1. CaPt (P63/mmc): r2SCAN bulk modulus B0 72 GPa
2. Heusler Ni2TiGa (Fm-3m): r2SCAN bulk modulus B0 185 GPa
3. Ba3PbO4 (C2/m): r2SCAN bulk modulus B0 58 GPa
4. Ca₄Ti₄O₁₁ (#1): r2SCAN+U bulk modulus B0 156 GPa
5. CoNi₂Ga₆ (#164): r2SCAN bulk modulus B0 122 GPa
6. Cd₄Be₃Si₃O₁₂Se (#218): r2SCAN bulk modulus B0 122 GPa
7. V₆IrAl (#200): r2SCAN bulk modulus B0 215 GPa
8. PdPt2Sn6 (P-3m1): r2SCAN bulk modulus B0 101 GPa